Simulation summary

Q: What does r2SCAN give for Mn2Nb Laves phase?
A: The magnetic moment is 0.0 μB per atom.

Q: What does r2SCAN give for CaB2C2 (P4/mbm)?
A: The colour CIELAB (L*) is 59, the colour CIELAB (a*) is 1, the colour CIELAB (b*) is 5 and the colour CIELAB (C*) is 5.

Task: estimate the r2SCAN result for Cu3La4O4S4 (I-42m).
Answer: absorption of a small sphere in water (400 to 700 nm) 1.7 μm²/μm³ and absorption of a small sphere in water (700 to 1350 nm) 1.2 μm²/μm³

Q: What does r2SCAN give for Pd3Ti3GeSi2 (P-62m)?
A: The plasma frequency is 1.45 eV, the rms Fermi velocity is 1.40 ×10⁵ m/s, the resistivity times mean free path is 38.9 ×10⁻¹⁶ Ω m², the lowest plasma frequency is 1.23 eV, the highest plasma frequency is 1.81 eV and the resistivity times mean free path along best axis is 29.5 ×10⁻¹⁶ Ω m².